When lithium indium telluride in Pna2$_{1}$ is calculated with r²SCAN+rVV10, the lowest zone-center optical phonon frequency is 30 cm⁻¹ and the maximum zone-center phonon frequency with LO-TO splitting is 337 cm⁻¹.

When a (010) slab of BaZn$_{2}$O$_{3}$ in Immm is calculated with r2SCAN meta-GGA, the surface energy σ is 0.83 J m⁻².

We ran r2SCAN meta-GGA on a (100) slab of Ba$_{7}$Ru$_{8}$O$_{24}$ in Pm$\bar{3}$m and found that its surface energy σ is 0.98 J m⁻².

We ran r2SCAN meta-GGA on NaMn$_{2}$Te$_{3}$ in P6$_{3}$/mmc and found that its enthalpy of formation is -0.67 eV/atom.

When Pb2TiSnO6 in R3 is calculated with r2SCAN meta-GGA, the ε$_{elec}$ from r2SCAN is 6.14.

We ran r²SCAN+rVV10 on Mn$_{6}$Al$_{5}$Si$_{6}$ in I4/mmm and found that its calculated density is 5.26 g/cm3, its decomposition energy ΔE$_{d}$ (compound minus competing phases) is 23 meV atom⁻¹, its energy of cohesion is 4.35 eV/atom and its density of states at the Fermi energy is 0.23 per eV per atom.

We ran r²SCAN+U on BaCu$_{2}$Ge$_{2}$O$_{7}$ in Pnma and found that its enthalpy of formation is -1.85 eV/atom.

We ran r2SCAN meta-GGA on Ca$_{3}$Co$_{2}$O$_{6}$ in R$\bar{3}$c and found that its calculated density is 4.54 g/cm3, its decomposition energy ΔE$_{d}$ (compound minus competing phases) is 37 meV atom⁻¹ and its energy of cohesion is 5.35 eV/atom.